DFT results

According to r²SCAN+rVV10, the reaction C2H5* → C2H5(g) (desorption of a radical) at a surface As atom on InAs (001) (beta2(2x4) reconstruction, otherwise clean) (a neighbouring As bears nothing, the dimer is a top one, 2.96 nm² cell) has a length of the As-C bond before it breaks of 1.98 Å.